DFT results

formula	symmetry	case	functional	remark	result
orthorhombic Mg4STe3	Pmn21	-	GGA-PBEsol	-	electron effective mass 0.19 m0
cubic KYRuH6 (potassium yttrium ruthenium hydride)	F-43m	-	N12	-	computed lowest direct band-gap energy E_dir 2.385 eV
rhombohedral La2Ge2Se	R-3m	at 2 gigapascals	HSE06	-	atomic volume 25 Å^3/atom
rhombohedral Ba2LaRuO6 (barium lanthanum ruthenium oxide)	R-3	uniaxial strain ε = +2% along [11-20]	r²SCAN	not the ground state; without LO-TO splitting	top zone-centre optical mode 732 cm⁻¹
cubic Sn3Si5 (tin silicide)	P-43m	-	HSE06	-	incompressibility 72 GPa
tetragonal intermetallic VMo	P4/mmm	SL with (m, n) = (3, 3)	GGA-PBEsol	-	density of electronic states g(E) within roughly 0.4 eV on either side of the Fermi level 0.878 states/eV per atom; GH 77.00 GPa; Hill Young's modulus EH 208.5 GPa; Drude plasma energy ħω_p averaged over directions 6.745 eV; intraband plasma energy for polarisation parallel to the basal plane 7.270 eV; c-axis unscreened plasma energy 5.549 eV
monoclinic CdCl3 (cadmium chloride)	C2	-	GGA-PBEsol	-	average bond length from Cl to its 2 closest atoms 2.407 angstrom
orthorhombic In4NAs3	Amm2	-1.5% equibiaxial strain in (001)	r²SCAN	-	lowest optical-branch frequency at the BZ center (negative for an imaginary mode) 37.57 cm⁻¹
orthorhombic intermetallic TiRuNiZn	Pmmm	-	optPBE-vdW	-	density of electronic states g(E) within roughly 0.2 eV on either side of the Fermi level 0.257 states/eV per atom; mean magnitude of the group velocity on the Fermi surface 3.381 10⁵ m/s
monoclinic AlSi (aluminum silicide)	P21/m	-	r2SCAN+D3(BJ)	-	density of electronic states g(E) within roughly 0.2 eV on either side of the Fermi level 0.299 states/eV per atom; mean magnitude of the group velocity on the Fermi surface 11.92 10⁵ m/s
tetragonal Sr2GaNbO6 (strontium gallium niobium oxide)	I4/m	-	r²SCAN	doubtful	electron effective mass 1.48 m0
tetragonal Fr2CaCl4 (francium calcium chloride)	I4/mmm	-	PBE0	-	computed band gap 6.8 eV
NaLiSn2Br6	R3	on the lattice of NaLiSn2Cl6	GGA-PBEsol	-	mean NN distance 2.656 angstrom; Br-site bond length averaged over the 4 nearest neighbours 2.790 angstrom
tetragonal lithium gallium diselenide (LiGaSe2)	P-4m2	-	r²SCAN	-	electron effective mass 0.19 m0
rhombohedral LiIBr2	R-3m	-	r²SCAN	doubtful	static εr 14
Zn6S3Se2Te	P3m1	+1.5% biaxial strain in the (0001) plane	HSE06	-	atomic volume 23 Å^3/atom